DFT results

Compound; System; Theory; Remark; Result
terbium-doped tetragonal Hf₀.₅Zr₀.₅O₂ (space group P42/nmc) with Tb on 12.5% of its cation sites and compensating vacancies on 3.12% of its O sites; stress-free, Hf₁₄Zr₁₄Tb₄O₆₂ SQS supercell, one configuration; LDA; "not checked against measurements; the tetragonal cell is distorted, and is tetragonal only on average; nearer to cubic than to tetragonal; 4f levels left out"; calculated E_g (counting any defect levels) 3.93 eV
orthorhombic lanthanum indate; -; GGA-PBEsol; this method missed its lab check; calculated E_g 2.89 eV
1L-WSSe on 1L-WSe₂ (AbA/BaB, Se-W-S bottom to top); stacking listed bottom to top, anions in uppercase, layers strained to a common in-plane lattice constant; HSE06 on r2SCAN+rVV10 geometries; not checked against measurements; calculated E_g 1.86 eV
scandium-doped tetragonal ZrO₂ (space group P42/nmc) with Sc on 6.25% of its cation sites and compensating vacancies on 1.56% of its O sites; stress-free, Zr₃₀Sc₂O₆₃ SQS supercell, one configuration; r²SCAN; not checked against measurements; calculated E_g (counting any defect levels) 4.48 eV
perovskite SrTiO₃ with 1 substitutional Ga_Ti and 1 interstitial H in 4 formula units; lowest in energy of the configurations tested, no applied stress, space group Pm; HSE06 on r2SCAN+rVV10 geometries; not checked against measurements; calculated E_g 3.39 eV
antipolar orthorhombic (Pbca) HfO2 with Y on 6.25% of the cation sites and Ta on 6.25% of the cation sites; stress-free, one quasi-random Hf28Y2Ta2O64 cell; HSE06 on r2SCAN+rVV10 geometries; not checked against measurements; calculated E_g (counting any defect levels) 5.40 eV
ZrO₂:Ge (Pca2₁, Ge on 6.25% of cation sites); coherent with the (001) plane of the polar phase at 0% biaxial strain, in its own most stable orientation, one SQS supercell (Zr₃₀Ge₂O₆₄); r2SCAN+rVV10; not checked against measurements; calculated E_g (counting any defect levels) 4.30 eV
(La, H) co-doped rutile TiO₂ (1 Ti-site La and 1 interstitial H in 8 f.u.); energetically preferred among sampled configurations, mechanically free, P1 structure; LDA; "not checked against measurements; the rutile cell is partly reconstructed"; calculated E_g 2.64 eV
tetragonal (P42/nmc) Hf0.5Zr0.5O2 with Sc on 6.25% of the cation sites and compensating vacancies on 1.56% of the O sites; clamped to the polar phase's (111) plane at -3% biaxial strain, in its own lowest orientation, one quasi-random Hf15Zr15Sc2O63 cell; HSE06 on r2SCAN+rVV10 geometries; "not checked against measurements; the tetragonal cell is distorted, and is tetragonal only on average"; calculated E_g (counting any defect levels) 5.13 eV
wurtzite Al₀.₇₅Sc₀.₂₅N with Zn on 8.33% of the cation sites and O on 8.33% of the anion sites; zero stress, one Al₃₂Sc₁₂Zn₄N₄₄O₄ SQS supercell, best unconstrained minimum-energy path found for switching 48 f.u.; HSE06 on r2SCAN+rVV10 geometries; -; calculated E_g (at the transition state) 3.75 eV
anatase-type TiO₂ with Ce occupying 4 of the Ti sites in 8 formula units; single stress-free SQS cell, P21; HSE06 on r2SCAN+rVV10 geometries; "not checked against measurements; the anatase cell is probably only metastable; the anatase cell is partly reconstructed"; calculated E_g 3.48 eV
Sr-site co-doped Ruddlesden-Popper Sr₃Ti₂O₇ (2 La + 2 Na per 2-formula-unit cell); lowest arrangement found, stress-free, space group Cc; GGA-PBEsol; not checked against measurements; calculated E_g 2.36 eV
NaTaO₃ with the perovskite structure; (001) film, biaxial ε_∥ = -2%, SG Pnma; DD-PBE0 on r2SCAN+rVV10 geometries; not checked against measurements; calculated E_g 4.48 eV
polar o-phase (Pca21) HfO₂ containing uncompensated O vacancies at a site concentration of 1.56%; (111) film, ε_biaxial = -2%, Hf₃₂O₆₃ per cell; HSE06 on r2SCAN+rVV10 geometries; not checked against measurements; calculated E_g (counting any defect levels) 2.85 eV
Hf₀.₅Zr₀.₅O₂:Ce (Pca2₁, Ce on 6.25% of cation sites); coherent with the (111) plane of the polar phase at +1% biaxial strain, in its own most stable orientation, one SQS supercell (Hf₁₅Zr₁₅Ce₂O₆₄); HSE06 on r2SCAN+rVV10 geometries; not checked against measurements; calculated E_g (counting any defect levels) 3.94 eV
antipolar orthorhombic (Pbca) Hf0.5Zr0.5O2 with Gd on 3.12% of the cation sites, Sc on 3.12% of the cation sites and compensating vacancies on 1.56% of the O sites; stress-free, one quasi-random Hf15Zr15GdScO63 cell; r2SCAN+rVV10; "not checked against measurements; 4f levels left out"; calculated E_g (counting any defect levels) 3.96 eV